r²SCAN run on HfTi5Mo2Ga4 in C2/m, +0.8% biaxial strain in the (001) plane finished: lattice constant a = 8.736 Å, lattice constant b = 6.881 Å, lattice constant c = 6.837 Å, density = 7.573 g/cm³, mean distance to the nearest neighbour = 2.722 Å, shortest distance from Hf to its first shell of neighbours = 2.734 Å
rVV10 run on monoclinic Ir2RhP3I5Cl in Cm finished: volume = 26 Å³ per atom
HSE06 run on In2Al3As3P2 in Imm2, at 8 GPa finished: calculated smallest direct gap = 1.836 eV
PBEsol+D3 run on triclinic AlPSSe3 in P1 (remark: without LO-TO splitting) finished: highest zone-center phonon frequency = 502 cm⁻¹